Simulation summary

Q: What does r²SCAN give for Au4In4Sn3Bi [Pm]?
A: The mean bond length at the Bi site for 3-fold coordination is 2.944 angstrom and the mean bond length at the Sn site for 3-fold coordination is 2.874 angstrom.